Formula & Case & Method & Remark & Site-to-site variation in the centroid shift of the oxygen K-edge absorption spectrum (1σ, 32 sites) [eV] & Mean O K-edge XAS centroid shift for the 6 sites bonded to 2 In and 1 Ga, relative to the same atom in the defect-free structure [eV] & Shift of the O K-edge absorption centroid relative to the same atom without the defect, mean over the 3 sites bonded to 2 In, 1 Ga and 1 Zn [eV] & Mean O K-edge XAS centroid shift for the 3 sites bonded to 3 In and 1 Zn, relative to the same atom in the defect-free structure [eV] & Mean O K-edge XAS centroid shift for the 5 sites bonded to 1 In and 2 Ga, relative to the same atom in the defect-free structure [eV] & Shift of the O K-edge absorption centroid relative to the same atom without the defect, mean over the 4 sites bonded to 1 In, 1 Ga and 1 Zn [eV] \\
\hline
amorphous multicomponent oxide with In, Ga and Zn cations in a mole ratio of 2:3:1 & O atom (of those within 4 Å) whose 1s level changes most at an O vacancy (charge 0) & r²SCAN with a full core hole & such values missed their lab check; a learned potential made the glass; some sites may ionize in a larger cell; some sites include a lasting rearrangement of the glass & 0.28 & -0.01 & 0.06 & -0.04 & -0.06 & -0.08 \\